Simulation summary

With r2SCAN, we obtain for Hf2Pd on Si(111) a specific interfacial energy of 0.27 J/m².

With r²SCAN+rVV10, we obtain for cubic TiC(100) on a cubic BaTe(100) substrate a closest atomic contact across the interface of 3.07 Å and an interface dipole barrier of 0.75 eV.